| crystal | case | theory | remark | result |
|---|---|---|---|---|
| a parallel bilayer of GaSe in AbbA BccB stacking | sites lettered from the bottom, anions in capitals | r2SCAN+rVV10 | not checked against measurements | valence band maximum relative to the vacuum above (at 0.14 of the way from Γ to K) -5.740 eV; share of the valence band maximum on layer 1 from the bottom 49 %; share of the valence band maximum on layer 2 from the bottom 51 %; conduction band minimum relative to the vacuum above (at Γ) -3.692 eV; share of the conduction band minimum on layer 1 from the bottom 51 %; share of the conduction band minimum on layer 2 from the bottom 49 % |
| two-atom system of uncharged Sr and Cd in free space | lowest electronic state found, relative to the separated-atom limit | scalar-relativistic CCSD(T) | not checked against measurements; less sure, as one determinant describes the pair poorly | interaction energy (1.6 Å apart) 22.77 eV |
| CH$_{3}$O on ethylbenzene-modified Ru(0001) (1.3 ethylbenzene molecules nm⁻²) | 1.59 nm² cell, PhEt: ethylbenzene | r2SCAN+rVV10//rev-vdW-DF2 | the same calculation in rev-vdW-DF2 missed its lab check on clean surfaces | formation energy (against CH4(g), H2O(g) and H2(g)) 0.51 eV |
| ligand-exchange pathway from CrO$_{2}$Cl$_{2}$ + Zn(C$_{2}$H$_{5}$)$_{2}$ to CrO$_{2}$(C$_{2}$H$_{5}$)Cl + Zn(C$_{2}$H$_{5}$)Cl in the gas phase | - | transition-state theory with Eckart tunneling on PW6B95-D3(BJ)//ωB97X-D3(BJ) | not checked against measurements | log10 of the rate constant in cm³ molecule⁻¹ s⁻¹ (100 °C, high-pressure limit) -17.6; log10 of the rate constant in cm³ molecule⁻¹ s⁻¹ (200 °C, high-pressure limit) -17.2; log10 of the rate constant in cm³ molecule⁻¹ s⁻¹ (300 °C, high-pressure limit) -16.9; log10 of the rate constant in cm³ molecule⁻¹ s⁻¹ (400 °C, high-pressure limit) -16.7 |